We ran HSE06 ΔSCF on r²SCAN+rVV10 geometries on a C atom (in C8H8O2Ru; bonded to H, 2 C and Ru; C-C 1.43 to 1.52 Å, C-Ru 2.25 Å; one of 2 alike) of the adsorbed product of the step Ru(chd)(CO)3 → Ru(chd)(CO)2* + CO (chd = 1,3-cyclohexadiene) on hydroxylated α-Al2O3 (0001) facet with bridge-bonded OH at a surface concentration of 15.3/nm² (coverage 0.73 per nm²) (remark: not checked against measurements; the product may have lower forms) and found that its core-level C 1s binding-energy shift (relative to C bonded to H, 2 C and Ru in gaseous Ru(chd)(CO)3, C-C 1.43 to 1.51 Å, C-Ru 2.22 Å) is -1.62 eV. We ran a mean-field microkinetic model on r²SCAN+rVV10//rev-vdW-DF2 (worse than guessing on published processes) on thermal Rh ALD on Rh(211) using sequential pulses of Rh(EtCp)(chd), O2 and H2 (doses: 10 Pa for 2 s then 100 Pa for 10 s then 100 Pa for 10 s, with 5 s purges, chd: 1,3-cyclohexadiene) (remark: this model missed its lab check; every site acts as a step edge in the model; the precursor already loosens a ligand as it lands; the model has no sink for the precursor's carbon, so any that stays limits growth; saturation is unsure, as dense layers rebuild the surface; the slab's lower magnetic state isn't used) and found that its lowest deposition temperature within the ALD window, scanned from 50 to 400 °C is 175 °C. When interstitial H (charge 0; as H on metal; nearest metals Zn at 1.9 Å, In at 2.2 Å, Ga at 2.2 Å, Ga at 3.1 Å and Ga at 3.3 Å) in amorphous mixed oxide of indium, gallium and zinc in the atomic proportions 1:3:2 is calculated with HSE06 (remark: not checked against measurements; a learned potential made the glass; the structure isn't a minimum in HSE06), the energy relative to the mean of the two neighbouring charge states, positive if this form is never stable, counting only the hydride at -1 is 2.02 eV. When a free-standing (001) slab, 2.86 nm thick, of Ru2Al3 (I4/mmm) (20 atomic layers, both faces Al-terminated and cut 1.26 Å above the next Ru layer) is calculated with PBEsol on rescaled r²SCAN geometries (remark: not checked against measurements), the excess energy with respect to bulk at 0 K is 0.084 eV per atom and the surface excess energy based on nominal area at 0 K is 1.43 J/m2. When Se on Si's site next to interstitial Ni in diamond cubic Si (Fd-3m) (charge +1, spin 1/2, about Cs symmetry, nucleus: Si with 3 Si at 2.33 to 2.34 Å and 1 Se at 2.49 Å, with the most spin) is calculated with DD-PBE0 on HSE06 geometries (remark: probably depends on the cell's size), the spin-up minus spin-down electron count in the atom's Voronoi cell is 0.124 electrons. We ran r²SCAN+rVV10 on Sr-doped m-Hf0.5Zr0.5O2 (space group P21/c), 3.12 cat.% Sr, with 1.56% compensating and 1.56% uncompensated vacancies on the O sites (stress-free, one quasi-random Zr16Hf15SrO62 cell) and found that its ⟨Z*⟩ of Sr is 2.37 e, its ⟨Z*⟩ of Hf is 5.14 e, its ⟨Z*⟩ of Zr is 5.18 e and its ⟨Z*⟩ of O is -2.62 e. We ran DD-PBE0 on HSE06 geometries on a substitutional mercury dopant in diamond (carbon) (charge 0, spin 1, about C2v symmetry, nucleus: Hg with 4 C at 1.91 to 1.96 Å, part of the defect, 1.96 Å from the atom with the most spin) and found that its spin-up minus spin-down electron count in the atom's Voronoi cell is 0.288 electrons. We ran HSE06 on an O vacancy near the interface of Hf0.5Zr0.5O2/SiO2 on Si(001) (0.9 Å into the amorphous SiO2 from interface 2, the first interface of SiO2 with Hf0.5Zr0.5O2, at a site bonded to 1 Si + 1 Zr) (remark: one site in one model; this method missed its lab check) and found that its A_iso(29Si) of the atom with the highest spin population, q = +1 is -893.6 MHz. When an ordered monolayer of the sulfonic acid C4H10O3S (R-SO3H → RSO3* + ½ H2, R = butyl) on pristine (110) facet of Ta (3.72 molecules per nm², 2 per cell) is calculated with rev-vdW-DF2 (remark: not checked against measurements), the per-molecule reaction energy ΔEr (from the uncoated surface and gaseous reactant, ΔEr < 0 favorable) is -2.75 eV, the area-normalized reaction energy with respect to the uncoated substrate and the vapor (negative values favorable) is -10.3 eV/nm² and the substrate workfunction (WF) before SAM deposition is 4.99 eV. When a Ga atom (with a share of the trapped electrons; neighbours O at 1.89, 1.91 and 1.96 Å; nearest metal Ga at 2.50 Å; 1.57 Å from the defect) at an O vacancy (charge 0; the missing O was bonded to 3 Ga; nearest metals Ga at 1.6 Å, Ga at 1.6 Å, Ga at 2.9 Å, Zn at 3.7 Å and Ga at 3.7 Å) in amorphous Ga-Zn oxide (Ga:Zn = 5:1) is calculated with r²SCAN (remark: a learned potential made the glass), the change in s-orbital occupation in the atomic sphere relative to the same atom in the defect-free structure is 0.13. When the reaction La* + 3 Cl* + H2(g) → La vacancy + LaHCl2(g) + HCl(g) at a top La atom (originally bonded to 8 Cl) on (10-10) surface of LaCl3 (1.96 nm² cell) is calculated with ωB97M-V//r²SCAN+rVV10 (remark: r2SCAN+rVV10 missed its lab check on which materials etch), the overall energy of reaction per atom etched is 7.82 eV. When the gas-phase protolysis WH2Cp2 + H2O2 → WH(OOH)Cp2 + H2 is calculated with transition-state theory with Eckart tunneling on ωB97M-V//ωB97X-D3(BJ) (remark: this method missed its lab check on rates), the log10 k at 100 °C (high-pressure limit, k in cm³ molecule⁻¹ s⁻¹) is -42.1, the log10 k at 200 °C (high-pressure limit, k in cm³ molecule⁻¹ s⁻¹) is -36.1, the log10 k at 300 °C (high-pressure limit, k in cm³ molecule⁻¹ s⁻¹) is -32.1 and the log10 k at 400 °C (high-pressure limit, k in cm³ molecule⁻¹ s⁻¹) is -29.3. When gaseous Ru(CO)4(PF3) (name: tetracarbonyl(trifluorophosphine)ruthenium) is calculated with binary-encounter-Bethe (BEB) theory on G0W0 levels//ωB97X-D3(BJ) (remark: not checked against measurements), the electron-impact ionization rate constant (Maxwellian EEDF, Te = 2 eV) is 5.5e-16 m³/s, the electron-impact ionization rate constant (Maxwellian EEDF, Te = 3 eV) is 3.8e-15 m³/s, the electron-impact ionization rate constant (Maxwellian EEDF, Te = 5 eV) is 2.4e-14 m³/s and the electron-impact ionization rate constant (Maxwellian EEDF, Te = 10 eV) is 1.3e-13 m³/s. We ran non-spin-polarized r²SCAN+rVV10//rev-vdW-DF2 in VASP on the reaction CH2CNH* → CH2CN* + H* on CoSi2(110) (remark: the same calculation in rev-vdW-DF2 missed its lab check; these minima needn't be the lowest) and found that its ΔE‡_fwd relative to the local minimum adjoining the TS on the reactant side is 1.344 eV and its reverse Ea from the product-side minimum next to the TS is 0.271 eV. We ran harmonic transition-state theory on rev-vdW-DF2 on the surface reaction Mo(CH2CHCH2)4_ads → Mo(CH2CHCH2)3(CH2CHCH)_ads + H_ads on Mo(110) with 2.9 × 10¹⁴ cm⁻² of preadsorbed CH2CHCH2 (1.75 nm² cell) (remark: this method missed its lab check on clean surfaces' barriers; the layer rearranges into a higher form than its reference, and a lower one may exist; the search may have missed a lower arrangement of the layer; a lower path may have been missed; any barrier to entering the layer is left out; may be too fast, as any rise to the separated fragments isn't counted) and found that its log10 of the reactive sticking probability at 300 °C, assuming no blocking by the layer is -0.2. When TaCl5* dissociation into TaCl4* and Cl* on Al-terminated Al3Ta(110) with 4.3 preadsorbed I atoms per nm² (1.4 nm² cell) is calculated with RPBE//rev-vdW-DF2 (remark: it binds differently on the clean surface; the top lies below the separated reactants or products), the transition-state destabilization relative to the clean surface, both energies referenced to the gas (positive = less stable) is 1.69 eV. When the band of the wag of NH2 bonded to two Hf (mixed with the twist of NH2 bonded to two Hf; 3 modes per cell) at the reacting site before the step N-H* + HfCl4 → N-HfCl3* + HCl on aminated monoclinic-phase HfO2(001) surface with 3.8 nm⁻² bridging NH2 plus 3.8 nm⁻² bridging OH (1.1 nm² cell) is calculated with GGA-PBEsol (remark: not checked against measurements; rough, from few k-points), the total in-plane IR intensity per cell (both components added) is 780 km/mol. When the band of the Hf-O stretch of OH bonded to Hf and La (one mode per cell) at the reacting site after the step O-HfCl3* + H2O → O-HfCl2(OH)* + HCl (earlier: HfCl4 binds at O-H and loses Cl as HCl) on (0001)-oriented hexagonal La2O3 with a hydroxylated surface (OH coverage: 10.0 nm⁻²) (1.2 nm² cell) is calculated with rev-vdW-DF2 (remark: not checked against measurements; one of several forms of this termination; the product may have lower forms; less sure, as it couples to atoms that were held), the out-of-plane IR intensity per cell is 8.1 km/mol. When disilicon dinitride oxide (Cmc2_1) (sinoite structure, axes c < b < a, in shear on (001) along [110], other stresses relaxed) is calculated with r²SCAN, the energy increase ΔE relative to the unsheared crystal at 1.4% shear strain is 0.5 meV atom⁻¹, the energy increase ΔE relative to the unsheared crystal at 3.5% shear strain is 3.4 meV atom⁻¹, the energy increase ΔE relative to the unsheared crystal at 7% shear strain is 13.8 meV atom⁻¹, the energy increase ΔE relative to the unsheared crystal at 10.5% shear strain is 31.0 meV atom⁻¹, the energy increase ΔE relative to the unsheared crystal at 14% shear strain is 55.2 meV atom⁻¹ and the energy increase ΔE relative to the unsheared crystal at 17.5% shear strain is 86.2 meV atom⁻¹. When NH2 on GaN(0001) covered by Cl at three-quarters of a monolayer, counted per top Ga atom (coverage 0.95 per nm², intact) is calculated with HSE06-D3//r²SCAN+rVV10 (remark: not checked against measurements; distant slab atoms move, so it may depend on the cell's size; the slab has an unscreened polarization field), the electronic adsorption energy ΔE_ads, exothermic negative is -1.56 eV. When an In atom (bonded to 4 O at 2.08 to 2.12 Å) in amorphous mixed oxide of indium, gallium and zinc in the atomic proportions 2:1:3 (defect-free, quenched sample 5) is calculated with r²SCAN with semicore states (remark: such values missed their lab check, which had only other elements; a learned potential made the glass), the ¹¹⁵In C_Q is 211 MHz. We ran r²SCAN ΔSCF on r²SCAN+rVV10 geometries on a C atom (in C6H14NSi; bonded to 3 H and C; one of 4 alike) of reacted SiH3(NiPr2) (split into C6H14NSi (on Pd) and 3 × H (on Pd)) on pristine palladium (111) substrate (coverage 0.95 per nm²) (remark: not checked against measurements; other products may be lower) and found that its initial-state term of ΔEB(C 1s) relative to C bonded to 3 H and C in gaseous SiH3(NiPr2) (adsorbate-free work function φ added to the surface EB) is 1.04 eV. When the reaction AlH3I(a) + Cu(a) → AlH2I(a) + CuH(a) on Al/Cu-terminated (001) η2-CuAl (axis setting b < c < a) is calculated with optB88-vdW//rev-vdW-DF2 (remark: the same calculation in rev-vdW-DF2 missed its lab check; the saddle is only one stage's, and another may be higher; DFT didn't follow the whole path), the Ea relative to separately adsorbed reactants is 0.75 eV. We ran PBEsol on r²SCAN+rVV10 geometries on a shorted capacitor of tetragonal (P4mm) BaTiO3 (001) on SrO-ended SrRuO3(001) and under Au(001) (17 cation planes thick, ending in TiO2, cubic perovskite SrRuO3 and fcc Au strained to fit the film, abrupt single-domain model, polarized away from the top interface) (remark: the same calculation in HSE06 missed its lab check; sensitive to the k-mesh; a band edge is near the Fermi level in r2SCAN+rVV10, so carriers may spill into the film) and found that its n-type Schottky barrier with polarisation pointing away from the interface is 0.09 eV, its EC − EF at the interface that the polarisation points towards is 0.00 eV, its hole Schottky barrier height with polarization pointing away from the interface is 1.74 eV and its hole Schottky barrier height with polarization pointing toward the interface is 1.83 eV. When a C atom (in C6H19HfN4; bonded to 3 H and N; one of 2 alike) of the adsorbed product of the step N-Hf(NEtMe)3* + N2H4 → N-Hf(NEtMe)2(NHNH2)* + HNEtMe (earlier: Hf(NEtMe)4 binds at N-H and loses NEtMe as HNEtMe) on β-Si3N4(0001) with 6.0 NH2 and 6.0 NH per nm² (coverage 0.67 per nm²) is calculated with r²SCAN ΔSCF on r²SCAN+rVV10 geometries (remark: not checked against measurements; the product may have lower forms), the core-level C 1s binding-energy shift relative to C bonded to 3 H and N in gaseous Hf(NEtMe)4, a mean over 4 such atoms is -1.42 eV, the initial-state contribution to the C 1s core-level binding-energy shift relative to C bonded to 3 H and N in gaseous Hf(NEtMe)4, averaged over 4 such atoms is -0.77 eV and the screening contribution to the C 1s CLS relative to gas-phase TEMAHf (C bonded to 3 H and N, averaged over 4 such atoms) is -0.65 eV. When a ferroelectric Pca2_1 ZrO2(111) film sandwiched between Ru(0001) electrodes under short-circuit conditions (6 cation planes thick, hcp Ru strained to fit the film, abrupt single-domain model, polarization counted from cubic fluorite, with 1/2 O removed for each outermost cation at its top interface, polarized toward the top interface) is calculated with PBEsol on r²SCAN+rVV10 geometries (remark: the same calculation in HSE06 missed its lab check), the n-type Schottky barrier with polarisation pointing away from the interface is 1.32 eV, the EC − EF at the interface that the polarisation points towards is 1.20 eV, the hole Schottky barrier height with polarization pointing away from the interface is 2.50 eV and the hole Schottky barrier height with polarization pointing toward the interface is 2.62 eV. When a C atom (in a molecule with no bond to the surface; bonded to 3 H and C; one of 4 alike) of intact adsorbed SiH3(NiPr2) on amorphous InGaZnO4 bearing 6.9 OH groups per square nanometer (coverage 0.86 per nm²) is calculated with HSE06 ΔSCF on r²SCAN+rVV10 geometries (remark: not checked against measurements; one small patch, and a learned potential made the glass; the surface is metastable, as it has a lower form), the ΔBE(C 1s) vs. C bonded to 3 H and C in SiH3(NiPr2)(g) is -0.58 eV. When Ru at the Cu(111)/α-Al2O3(0001) coincidence interface with O-terminated α-Al2O3 (substituting on the most open Cu site, one solute atom per 0.72 nm², matched at 13:4 surface cells, rotated by 13.9°, Al2O3 strained by -4.2% and -4.2%) is calculated with r²SCAN (remark: not checked against measurements; an idealized interface, with no sites tried inside the Al2O3; the host has moments that may be an artifact), the energy of the segregated solute minus that of the solute on a substitutional site in bulk Cu is 0.13 eV. We ran RPBE//rev-vdW-DF2 on ZrHI3* + H* ⟶ ZrI3* + H2* on the Al-terminated (110) slab of ZrAl3 in the D0₂₃ structure (remark: the saddle is only one stage's, and another may be higher; a lower path, on which other bonds change too, may exist; DFT didn't follow the whole path) and found that its Ea relative to separately adsorbed reactants is 0.98 eV. We ran ωB97X-D3(BJ) on the reactant complex of the gas-phase protolysis Al(CH3CH(CH3)O)(CH3O)(CH3) + CH3OH → Al(CH3CH(CH3)O)(CH3O)2 + CH4 (singlet) and found that its entropy with respect to the infinitely separated reactants (298 K, 1 bar) is -163.1 J/(mol K) and its net Hirshfeld charge on the first reactant moiety is -0.27 e. When the gas-phase reaction CuI → Cu + I is calculated with a collision-limit estimate on CCSD(T)//PBE0-D3(BJ) (remark: not checked against measurements; the program warned about an electronic state), the upper-limit estimate of log10(k∞ / s⁻¹) at T = 200 °C is -15.6, the upper-limit estimate of log10(k∞ / s⁻¹) at T = 300 °C is -10.4 and the upper-limit estimate of log10(k∞ / s⁻¹) at T = 400 °C is -6.7. When SiBr3CH3* → SiBr3* + CH3* on the Mo/Si-terminated tetragonal MoSi2(110) surface is calculated with harmonic transition-state theory on optB88-vdW//rev-vdW-DF2 (remark: the same calculation in rev-vdW-DF2 missed its lab check on barriers), the 200 °C forward rate constant, log10(k/s⁻¹) is -4.4, the 300 °C forward rate constant, log10(k/s⁻¹) is -1.3, the 400 °C forward rate constant, log10(k/s⁻¹) is 0.9, the log10 of the reverse rate coefficient in s⁻¹ per surface site at 300 °C, for unit coverages of the reacting species is 3.2 and the log10 of the reaction probability per incident gas molecule at 300 °C is 0.0.